Compound  Case  Functional  Remark  Minimum W–W bond length [angstrom]  Largest bond length d(W–W) [angstrom]  d(W–O_ads) [angstrom]
bare (110)-oriented tungsten surface  surface W atom (bonded to 10 W, and to O of the adsorbate; 0.1 Å above the adsorbate-free surface's top heavy atom; one of 6 alike) beside intact adsorbed RuO4, coverage 0.88 per nm²  r²SCAN+rVV10  partly dissociated, with a bond stretched by over 18%; at best metastable, as a reacted form is lower  2.69  3.22  2.18